At the HSE06 level, W on Pb's site in rock-salt PbSe (space group Fm-3m) shows a closest tungsten–selenium distance, charge state +4 of 2.50 Å, a tungsten displacement from the lattice site in the +4 charge state of 0.01 Å, a closest tungsten–selenium distance, charge state +3 of 2.57 Å, a tungsten displacement from the lattice site in the +3 charge state of 0.01 Å, a closest tungsten–selenium distance, charge state +2 of 2.60 Å and a tungsten displacement from the lattice site in the +2 charge state of 0.04 Å.